Li2MnSiSe4 [I-42m], (001)-plane biaxial strain: +1.5% by r2SCAN meta-GGA (remark: doubtful) => hole mass (harmonic mean over directions) 0.766 m_e
RbPbRhF6 [F-43m], P = 2 GPa by WC => hole mass (harmonic mean over directions) 5.231 m_e
Fr3KBr4 [Cmmm], ε_[010] = -3%, uniaxial by rSCAN (remark: doubtful) => hole mass (harmonic mean over directions) 1.216 m_e
ScInGaAlAs4 [Pm] by GLLB-SC => hole mass (harmonic mean over directions) 0.181 m_e
LuGaCl6 [C2] by r2SCAN meta-GGA => hole mass (harmonic mean over directions) 1.973 m_e
ScAg3As2O8 [C2/m], +0.8% biaxial strain in the (100) plane by DFT (PBEsol) (remark: doubtful) => hole mass (harmonic mean over directions) 3.015 m_e
LaCu2BiO2Se2 [P4mm] by MGGAC (remark: doubtful) => hole mass (harmonic mean over directions) 1.386 m_e
InAl5P6 [C222], (001)-plane biaxial strain: -2.25% by r2SCAN meta-GGA => hole mass (harmonic mean over directions) 0.372 m_e, energy relative to the unstrained cell 9.372 meV/atom, mean in-plane stress, positive in tension -3.187 GPa
CdZn7S7Se [P3m1] by r2SCAN meta-GGA => hole mass (harmonic mean over directions) 0.502 m_e, median energy of the optical transitions 6.584 eV
zinc-blende beryllium selenide, (111)-plane biaxial strain: -3% by GLLB-SC => hole mass (harmonic mean over directions) 0.377 m_e
barium aluminum niobate [Fm-3m], (111)-plane biaxial strain: -1% by DFT (PBEsol) (remark: doubtful: the result may have an error that comes from the set-up or the analysis) => hole mass (harmonic mean over directions) 1.210 m_e
sulfur [C2/c] by r2SCAN+D3(BJ) => hole mass (harmonic mean over directions) 0.469 m_e